Calculated properties

| compound | system | functional | remark | reaction energy with products adsorbed [eV] |
|---|---|---|---|---|
| bare Mo(110) | reaction C2H3O* → CH3* + CO* at a full inhibitor layer of acetic acid (bound by AcOH → C2H3O* + O* + ½ H2; 3.9 per nm²), 1.54 nm² cell | optB88-vdW//r2SCAN+rVV10 | r2SCAN+rVV10 missed its lab check on layers' densities and losses; the products may lie far above their lowest places | 0.97 |